DFT (PBEsol) run on TaWMoP₃ (space group R3, No. 146), neutral tungsten vacancy (VW), relative to the pure elements, supercell of 24 atoms finished: formation energy = 1.9 eV
r2SCAN meta-GGA run on CsCd4P3 (space group P4/mmm), neutral H interstitial, 32-atom cell, from the pure elements finished: formation energy = 0.8 eV
AM05 run on Cd₅SeTe₄ (space group I4̄m2, No. 119), neutral selenium antisite on the tellurium site (SeTe) (site 2 of 2), relative to the pure elements, supercell of 30 atoms (remark: doubtful: it includes the strain energy of another functional's geometry) finished: formation energy = -0.3 eV
rSCAN run on HfTaFe₄ (space group F4̄3m, No. 216), neutral tantalum vacancy (VTa), relative to the pure elements, supercell of 24 atoms (remark: doubtful: it includes the strain energy of another functional's geometry) finished: formation energy = 2.9 eV
SevenNet-l3i5+D3(BJ) (machine-learned potential) run on Ga₄Se₃S (space group Pmn2₁, No. 31), neutral gallium vacancy (VGa) (site 1 of 4), relative to the pure elements, supercell of 32 atoms finished: formation energy = 2.1 eV
PET-OMat-S (machine-learned potential) run on Rb₂AgBr₃ (space group Pnma, No. 62), neutral bromine vacancy (VBr) (site 2 of 3), relative to the pure elements, supercell of 48 atoms finished: formation energy = 2.6 eV
r2SCAN meta-GGA run on Au₂CuSn₃ (space group P312, No. 149), neutral copper vacancy (VCu), relative to the pure elements, supercell of 36 atoms finished: formation energy = 0.2 eV
HSE06 hybrid DFT run on Sr2Rh3PdGe4 (space group P-4m2), neutral Ge vacancy (site 2 of 3), 30-atom cell, from the pure elements (remark: doubtful: it includes the strain energy of another functional's geometry) finished: formation energy = 1.6 eV
r2SCAN+D3(BJ)-ATM run on ScPt₁₂Sn₃ (space group P4/mmm, No. 123), neutral scandium antisite on the tin site (ScSn) (site 1 of 2), relative to the pure elements, supercell of 32 atoms finished: formation energy = -2.9 eV
r2SCAN+SOC run on MgTiPt6 (space group P4/mmm), neutral Ti vacancy, 32-atom cell, from the pure elements (remark: doubtful: it includes the strain energy of another functional's geometry) finished: formation energy = 4.7 eV
r2SCAN+SOC run on LaSnBi₂ (space group P4/mmm, No. 123), neutral tin self-interstitial (Snᵢ), relative to the pure elements, supercell of 32 atoms (remark: doubtful: the cell, or its vacuum, may be too small for this result) finished: formation energy = 1.8 eV
BEEF-vdW run on Ge₂Si₅C (space group P3m1, No. 156), neutral carbon antisite on the silicon site (CSi) (site 4 of 5), relative to the pure elements, supercell of 32 atoms (remark: doubtful: it includes the strain energy of another functional's geometry) finished: formation energy = 1.0 eV
SevenNet-0 (machine-learned potential) run on ZnGa₅O₈ (space group I4̄m2, No. 119), neutral gallium vacancy (VGa) (6-fold site), relative to the pure elements, supercell of 28 atoms finished: formation energy = 2.3 eV
r2SCAN meta-GGA run on Zn₇Al (space group C2/m, No. 12), neutral aluminum vacancy (VAl), in the aluminum-rich limit, using a cell of 32 atoms (remark: doubtful) finished: formation energy = 0.2 eV
DFT (PBEsol) run on YTlSeTe (space group R3m), neutral Y vacancy, 28-atom cell, from the pure elements finished: formation energy = 6.3 eV
r2SCAN meta-GGA run on TaWIr₆ (space group P6̄m2, No. 187), neutral iridium vacancy (VIr) (site 1 of 2), relative to the pure elements, supercell of 24 atoms finished: formation energy = 2.8 eV
r2SCAN meta-GGA run on Ba₂Pt₃AuGa₄ (space group P4̄m2, No. 115), neutral platinum vacancy (VPt) (4-fold site), relative to the pure elements, supercell of 30 atoms finished: formation energy = 1.4 eV
DFT (PBEsol) run on Cd₈SSeTe₆ (space group R3m, No. 160), neutral cadmium vacancy (VCd) (site 5 of 8), relative to the pure elements, supercell of 48 atoms finished: formation energy = 2.5 eV
PET-OMAD-S (machine-learned potential) run on TiTa₃ (space group P4/mmm, No. 123), neutral tantalum vacancy (VTa) (next to 8 Ta), in the titanium-rich limit, using a cell of 32 atoms finished: formation energy = 2.9 eV
MACE-MPA-0 (machine-learned potential) run on TiSi₃TaC₅ (space group P3m1, No. 156), neutral carbon vacancy (VC) (site 1 of 5), relative to the pure elements, supercell of 40 atoms finished: formation energy = 1.1 eV
PET-OMat-S+D3(BJ) (machine-learned potential) run on In₃GaP₄ (space group Pmm2, No. 25), neutral indium antisite on the gallium site (InGa), relative to the pure elements, supercell of 32 atoms finished: formation energy = 0.4 eV
DFT-LDA run on TiCrC2 (space group P63/mmc), neutral Cr vacancy, 32-atom cell, from the pure elements (remark: doubtful: it includes the strain energy of another functional's geometry) finished: formation energy = 5.3 eV
SevenNet-0 (machine-learned potential) run on Sr₃TiRuO₇ (space group I4mm, No. 107), neutral strontium vacancy (VSr) (site 1 of 3), relative to the pure elements, supercell of 48 atoms finished: formation energy = 5.0 eV
GAM run on Ti₂Ir₆B (space group P4/mmm, No. 123), neutral boron vacancy (VB), relative to the pure elements, supercell of 36 atoms (remark: doubtful: it includes the strain energy of another functional's geometry) finished: formation energy = -0.6 eV